Calculated properties

At the r2SCAN molecular dynamics level, the recoil ejection of SiF2 from the surface of clean Si(100)-p(2×2) buckled-dimer surface after addition of 5.1 HF per nm² (entire SiF₂ fragment knocked perpendicularly away from the surface, initially held by 2 Si–Si bonds with its Si atom 1.37 Å lower than the highest atom, lateral cell area 1.18 nm², 0 K) (remark: not checked against measurements) shows an estimated outward kinetic energy E_k retained by SiF₂ after ejection by a recoil of 5.607 eV of 0.20 eV, an estimated outward kinetic energy E_k retained by SiF₂ after ejection by a recoil of 5.669 eV of 0.29 eV and an estimated outward kinetic energy E_k retained by SiF₂ after ejection by a recoil of 6.666 eV of 1.64 eV.